Calculated properties

| crystal | space group | system | method | result |
|---|---|---|---|---|
| Ag1 F2 Na1 | P6₃/mmc, #194 | neutral fluorine monovacancy, 32-atom cell | DFT-r2SCAN | calculated maximum bandgap in the neighbourhood of the Fermi energy 1.091 eV; calculated HOMO-LUMO gap 0.000 eV |
| (11-20) Al1 Mn1 Pt1 surface | P6₃/mmc, #194 | 8.6 Å film | DFT-r2SCAN | density of states within about 0.2 eV of the Fermi energy 0.455 states/eV per atom; spin polarisation of the electronic states near the Fermi level -22.60 %; maximum spin magnetic moment on a single atom 3.991 μB |
| (010) ferrous pyrophosphate surface | P2₁/c, #14 | 9.8 Å film | DFT-PBEsol | maximum spin magnetic moment on a single atom 3.458 μB |
| ZnMoF6 | R-3 | (11-20) surface, 7.8 Å film | r²SCAN+rVV10 | net spin moment 0.25 Bohr magnetons per atom |